Computed values

Compound	Space group	System	Functional	Remark	Result
ordered Ta$_{0.5}$Nb$_{0.5}$N	P$\bar{6}$m2	+2.4% biaxial strain in the (10-10) plane	PET-OMat-S (machine-learned potential)	-	E$_{strained}$ − E$_{unstrained}$ 22.85 meV/atom; mean in-plane stress σ$_{∥}$ (positive = tensile) 13.58 GPa
2H delafossite silver aluminate	-	+1.5% biaxial strain in the (0001) plane	CHGNet 0.3.0 (machine-learned potential)	-	E$_{strained}$ − E$_{unstrained}$ 4.137 meV/atom; mean in-plane stress σ$_{∥}$ (positive = tensile) 3.955 GPa
Ag$_{3}$CuI$_{4}$	P$\bar{4}$3m	+2.4% biaxial strain in the (110) plane, other dimensions held	r2SCAN meta-GGA	doubtful: it includes the strain energy of another functional's geometry	E$_{strained}$ − E$_{unstrained}$ 14.64 meV/atom
In2GeHfO7	Cm	+1.5% biaxial strain in the (001) plane	DFT (PBEsol)	-	E$_{strained}$ − E$_{unstrained}$ 3.656 meV/atom; mean in-plane stress σ$_{∥}$ (positive = tensile) 2.946 GPa
PdNi3	C2/m	+1.6% uniaxial strain along [001]	MEAM (force field)	-	E$_{strained}$ − E$_{unstrained}$ 1.179 meV/atom; uniaxial stress σ (positive in tension) 1.997 GPa
SrPbZr2O6	I-42m	+3% uniaxial strain along [100]	DFT (PBEsol)	-	E$_{strained}$ − E$_{unstrained}$ 6.840 meV/atom; uniaxial stress σ (positive in tension) 5.492 GPa
CsCl-type CsAu	Pm-3m	-1.2% uniaxial strain along [001]	PBE+D4	-	E$_{strained}$ − E$_{unstrained}$ 0.309 meV/atom; uniaxial stress σ (positive in tension) -0.205 GPa
Mo$_{4}$SSe$_{3}$Te$_{4}$	Pm	-0.8% uniaxial strain along [010]	r²SCAN+rVV10	-	E$_{strained}$ − E$_{unstrained}$ 0.728 meV/atom; uniaxial stress σ (positive in tension) -1.197 GPa
CdS$_{3}$Zn$_{2}$	I$\bar{4}$m2	-2% biaxial strain in the (001) plane	PBE+D3(BJ)	-	E$_{strained}$ − E$_{unstrained}$ 3.455 meV/atom; mean in-plane stress σ$_{∥}$ (positive = tensile) -1.490 GPa
CNTiV	P4/mmm	-1% uniaxial strain along [001]	DFT (PBEsol)	doubtful	E$_{strained}$ − E$_{unstrained}$ 1.879 meV/atom
ordered ZnS$_{0.5}$Se$_{0.5}$	P$\bar{4}$m2	+2.4% uniaxial strain along [001], other dimensions held	PET-OMat-S (machine-learned potential)	-	E$_{strained}$ − E$_{unstrained}$ 3.316 meV/atom; uniaxial stress σ (positive in tension) 2.014 GPa
GeSi11	P-4m2	+3.6% biaxial strain in the (001) plane	DFT (PBE)	-	E$_{strained}$ − E$_{unstrained}$ 25.52 meV/atom; mean in-plane stress σ$_{∥}$ (positive = tensile) 5.241 GPa